DFT results

DFT-r2SCAN gives the neutral Znᵢ defect in Mg₂CdZn₂O₅ (R3m, No. 160) (30-atom cell, from the pure elements) (remark: doubtful: it includes the strain energy of another functional's geometry) a formation energy of 2.24 eV.

DFT-PBE gives the neutral V_N defect (site 3 of 8) in GeSi₂N₄ (Pm, No. 6) (28-atom cell, from the pure elements) (remark: doubtful: it includes the strain energy of another functional's geometry) a formation energy of 5.15 eV.

PET-MAD-S 1.6 (machine-learned potential) gives a neutral N vacancy (next to 6 Ti) in Ti3InN4 (Pm-3m) (32-atom cell, from the pure elements) a formation energy of 3.59 eV.

PET-OMat-S (machine-learned potential) gives a neutral Ni-on-Al antisite (14-fold site) in Ru2CoNiAl4 (R-3m) (32-atom cell, from the pure elements) a formation energy of 1.98 eV.

MACE-MPA-0 (machine-learned potential) predicts that the neutral Ru_Pt defect in Ru₃Pt (Imm2, No. 44) (36-atom cell, Ru-rich) has a formation energy of -0.17 eV.

DFT-PBEsol gives the neutral Al_Ga defect (site 2 of 2) in Ga₂AlN₃ (Cmc2₁, No. 36) (24-atom cell, from the pure elements) a formation energy of -1.76 eV.

r²SCAN+D3(BJ) gives the neutral V_W defect (site 1 of 4) in W₄S₅Se₃ (Cm, No. 8) (24-atom cell, from the pure elements) a formation energy of 5.61 eV.

DFT (LDA) gives the neutral Se_S defect in Al₄TeSe₂S (P3m1, No. 156) (32-atom cell, from the pure elements) (remark: doubtful: it includes the strain energy of another functional's geometry) a formation energy of 0.50 eV.